Formula; System; Functional; Remark; Mean harmonic wavenumber weighted by IR intensity [cm⁻¹]
α-cristobalite SiO2(101) with 4.9 single silanols per nm²; "band of the skeletal bend at CH bonded to two C and O (mixed with the skeletal bend at Hf bonded to five O; rock of CH3 bonded to C; the higher in wavenumber of 2 such; 4 modes per cell) at the reacting site after the step O-H* + Hf(OiPr)4 → O-Hf(OiPr)3* + iPrOH, 1.6 nm² cell"; GGA-PBEsol; "such values missed their lab check in r2SCAN+rVV10; another conformer than in r2SCAN+rVV10; the product may have lower forms"; 441